Computed values

* HgRuP2 (R3m), at 3 GPa: r²SCAN density of states within about 0.2 eV of the Fermi level 0.719 states/eV per atom, mean Fermi velocity 4.100 10⁵ m/s
* TiTaW2Mo4 (R-3m), +1% biaxial strain in the (0001) plane: PBEsol density of states within about 0.2 eV of the Fermi level 0.621 states/eV per atom, energy relative to the unstrained cell 3.414 meV/atom, mean in-plane stress, positive in tension 3.683 GPa